Within PBEsol+D3(BJ), MgAu2GeS4 (I-4, #82) is found to have a volume of 20.9 Å³/atom.
Within PET-MAD-S 1.6 (machine-learned potential), LaAl2C2 (P-3m1, #164) is found to have a volume of 14.3 Å³/atom.
Hf3Te2 (I4/mmm, #139) was studied in vdW-DF-C09, where its volume equals 23.9 Å³/atom.
Within HSEsol, Fe2RuZn3 (P4/mmm, #123) (remark: doubtful: the cell isn't fully relaxed) is found to have a volume of 13.2 Å³/atom.